According to HSE06@PBE, tungsten trioxide [Cmcm] has a calculated smallest direct gap of 3.017 eV. As measured, WO3 (P21/c) has a smallest direct gap of 3.5 eV (direct optical gap, photoelectrochemical).
According to r²SCAN, InScO3 [R3c] has an electron effective mass of 0.40 m_e.